Computed values

Ti2Ru3Si (Cmmm, #65) was studied in r²SCAN, where its imaginary part of the interband dielectric function at 3 eV equals 30 and its imaginary part of the interband dielectric function at 5 eV equals 15. Mg8In2Ga (C2/m) was studied in r²SCAN, where its imaginary part of the interband dielectric function at 3 eV equals 4.9 and its imaginary part of the interband dielectric function at 5 eV equals 0.99. Within r²SCAN, Y2TiIr4Si3 (P-4m2, #115) is found to have an imaginary part of the interband dielectric function at 0.5 eV of 46, an imaginary part of the interband dielectric function at 0.75 eV of 28, an imaginary part of the interband dielectric function at 1 eV of 28, an imaginary part of the interband dielectric function at 1.25 eV of 21, an imaginary part of the interband dielectric function at 1.5 eV of 15 and an imaginary part of the interband dielectric function at 2 eV of 15. Within r²SCAN, Y6CP2Se3 (C2/m) is found to have an imaginary part of the interband dielectric function at 0.5 eV of 6.9, an imaginary part of the interband dielectric function at 0.75 eV of 3.3, an imaginary part of the interband dielectric function at 1 eV of 2.3, an imaginary part of the interband dielectric function at 1.25 eV of 1.9, an imaginary part of the interband dielectric function at 1.5 eV of 1.7 and an imaginary part of the interband dielectric function at 2 eV of 2.6.